Simulation summary

## boron at the (110) twist boundary (Σ3) of bcc molybdenum, interstitial, 4.75 solute atoms per nm²
r2SCAN + Landauer transport results
remark: this method missed its lab check on pure metals' clean boundaries; may not be converged
additional specific resistance due to the solute: 0.199 fΩ m²
areal resistance: 0.959 fΩ m²
average reflection probability R: 52.6 %
Landauer G/A: 0.5485 ×10¹⁵ S/m²

## fcc Cu Σ9 (221)[1-10] symmetrical tilt grain boundary containing H, interstitial, 1.3 solute atoms per nm²
r2SCAN + Landauer transport results
remark: this method missed its lab check on pure metals' clean boundaries; may not be converged
additional specific resistance due to the solute: 0.020 fΩ m²
areal resistance: 0.268 fΩ m²
average reflection probability R: 23.4 %
Landauer G/A: 0.8728 ×10¹⁵ S/m²

## hcp Ru asymmetric 64° GB (8 -9 1 12)/(3 2 -5 -18) with interstitial O, site ranked 47 of 159 from the most stable by a learned potential, 0.8 solute atoms per nm²
LAK + Landauer transport results
remark: the same calculation in r2SCAN missed its lab check on pure metals' clean boundaries
additional specific resistance due to the solute: 0.024 fΩ m²
areal resistance: 0.723 fΩ m²
average reflection probability R for electrons incident from the (8 -9 1 12) grain: 54.7 %
average reflection probability R for electrons incident from the (3 2 -5 -18) grain: 56.5 %
Landauer G/A: 0.7693 ×10¹⁵ S/m²